DFT results

At the TASK level, tetragonal La2Pt4InPb3 [P-4m2] (remark: doubtful) shows a reflectance at 589 nm of 56.01 % and an extinction coefficient at 589 nm of 3.247.
According to r2SCAN+rVV10, ZnMn2TiO6 [R3] (-0.75% biaxial strain in the (0001) plane) has a largest spin moment on one atom of 4.105 μB, an energy relative to the unstrained cell of 1.362 meV/atom and a mean in-plane stress, positive in tension of -2.901 GPa.